Computed values

r2SCAN meta-GGA gives GdSnO(001) surface [P4/nmm, No. 129] (top layer Sn, then Sn) a workfunction of 4.40 eV.

r2SCAN meta-GGA predicts that LaNi₄Rh(010) surface [Cmmm, No. 65] (top layer LaRh, then Ni) has a workfunction of 3.29 eV.

r2SCAN meta-GGA gives Hf₂GaSb₃(101) surface [P4̄m2, No. 115] (top layer Sb, then Sb and 2 Hf) a workfunction of 4.69 eV.

r2SCAN meta-GGA gives In₅Bi(011̄2) surface [R32, No. 155] (top layer In, then In and In) a workfunction of 4.02 eV.

r2SCAN meta-GGA predicts that Cu₃MnS₄(101) surface [I4̄2m, No. 121] (top layer a half-occupied layer of Cu, then S, Cu, S and Mn) has a workfunction of 5.81 eV.

r2SCAN meta-GGA gives Ba₂CaReO₆(111) surface [P1̄, No. 2] (top layer a half-occupied layer of Ca, then Ba) a workfunction of 1.79 eV.

r2SCAN meta-GGA predicts that PtAlSi(110) surface [F4̄3m, No. 216] (top layer a half-occupied layer of PtAlSi, then PtAlSi) has a workfunction of 4.71 eV.

r2SCAN meta-GGA predicts that the (20-1) surface of Rh7Bi4S4 [C2/m] (ending in Bi over Bi and RhS2) has a workfunction of 4.63 eV.

r2SCAN meta-GGA gives the (100) surface of PrO [Fm-3m] (ending in PrO over PrO) a workfunction of 2.77 eV.

r2SCAN meta-GGA gives PbPt₂O₄(100) surface [P1̄, No. 2] (top layer O, then PbO) a workfunction of 5.06 eV.

r2SCAN meta-GGA predicts that Zr₅Sb₃P(101̄1) surface [P6₃/mcm, No. 193] (top layer ZrSb, then ZrSb and Zr) has a workfunction of 3.78 eV.

r2SCAN meta-GGA gives Y₆Ir₂O(001) surface [P2₁/c, No. 14] (top layer O, then 2 Y) a workfunction of 2.86 eV.

r2SCAN meta-GGA gives the (111) surface of WMo3 [Fm-3m] (ending in Mo over W) a workfunction of 4.11 eV.

r2SCAN meta-GGA gives B2 YRh(110) surface [Pm3̄m, No. 221] (top layer YRh, then YRh) a workfunction of 3.59 eV.

r2SCAN meta-GGA gives Bi₂Cu₂O₂TeSe(101) surface [P4mm, No. 99] (top layer Bi, then Cu) a workfunction of 3.55 eV.

r2SCAN meta-GGA predicts that Zr₂Sb(101) surface [I4/mmm, No. 139] (top layer Zr, then Zr and Sb) has a workfunction of 3.07 eV.